Computed values

With r2SCAN+rVV10, we obtain for AgScSe2 (space group R3m) (element: Ag) a vdW-corrected r2SCAN ω_min over optical modes at Γ and cell-doubling modes of 14 cm⁻¹.